1. InAl3O6 (Pc, No. 7): PBE ΔEf -2.54 eV/atom
2. In2Ag5Cd (I4/mmm, No. 139): vdW-DF-C09 (remark: doubtful: it includes the strain energy of another functional's geometry) ΔEf -0.04 eV/atom
3. Ga2In3As3Sb2 (R3m, No. 160): PBE ΔEf -0.19 eV/atom
4. TiNbHfGeO8 (P222, No. 16): r²SCAN (remark: doubtful: it includes the strain energy of another functional's geometry) ΔEf -2.90 eV/atom